{"formula": "monoclinic HfO2", "sg": "P21/c", "case": "interstitial W, net spin 0 μB at charge +4 and 1 μB at charge +3", "xc": "HSE06 hybrid DFT", "remark": "the spin is unsure; a lower electronic state was found; an unsure charge correction; such energies were too low in their lab check", "vertical emission energy if radiative (electron capture at charge +4) [eV]": 2.37, "vertical photoionization energy (electron release from charge +3) [eV]": 4.33}
{"formula": "HfZrO4", "sg": "Pc", "case": "Y on Zr's site next to interstitial H, net spin 1 μB at charge +1 and 0 μB at charge 0, in a metastable form at charge 0", "xc": "r2SCAN meta-GGA", "remark": "the same atoms are lower as another defect; one charge would lose its carrier to a band; such energies were too low in their lab check", "vertical emission energy if radiative (electron capture at charge +1) [eV]": 3.57}